Computed values

Formula & Case & Functional & Remark & Built-in bias V_bi (TE minus BE electron barrier, D = 0) [V] \\
\hline
(001)-oriented polar orthorhombic ZrO2 (space group Pca2_1) between short-circuited (110)-oriented tungsten electrodes & 8 cation planes thick, bcc W strained to fit the film, abrupt single-domain model, polarization counted from cubic fluorite, with 1/2 N added for each outermost cation at its top interface & PBEsol on r2SCAN+rVV10 geometries & not checked against measurements; such voltages were far off in lab checks, mostly with the wrong sign & -0.21 \\